Relaxed structures from a DFT study of a free-standing 1.1 nm thick (0001) film of NbSi2 (P6222); 5 atomic layers

They can include metastable forms, forms that only their symmetry keeps from distorting, and reference structures, such as a clean host or a free molecule. Many lattices were held, and may come from another functional.

A film (5 Nb and 10 Si atoms), relaxed in PBEsol:
15
Lattice="4.8062 0 0 2.4031 4.1623 0 0 0 23.8" pbc="T T F"
Si 4.799 1.421 7.492
Si 2.41 2.742 7.492
Nb 2.403 0 7.563
Si 3.654 0.647 9.689
Nb 1.202 2.081 9.738
Si 3.555 3.515 9.689
Si 1.151 0.664 11.9
Nb 3.605 2.081 11.9
Si 6.058 3.498 11.9
Nb 2.403 0 14.062
Si 4.822 1.321 14.111
Si 2.388 2.841 14.111
Nb 1.202 2.081 16.237
Si 3.579 0.716 16.308
Si 3.63 3.446 16.308

A film (5 Nb and 10 Si atoms), relaxed in r2SCAN:
15
Lattice="4.8062 0 0 2.4031 4.1623 0 0 0 23.8" pbc="T T F"
Nb 2.403 0 7.544
Si 4.8 1.436 7.471
Si 2.409 2.727 7.471
Si 3.663 0.642 9.676
Nb 1.202 2.081 9.731
Si 3.546 3.52 9.676
Si 1.141 0.659 11.9
Nb 3.605 2.081 11.9
Si 6.069 3.504 11.9
Nb 2.403 0 14.069
Si 4.822 1.311 14.124
Si 2.388 2.851 14.124
Si 3.566 0.723 16.329
Nb 1.202 2.081 16.256
Si 3.644 3.439 16.329
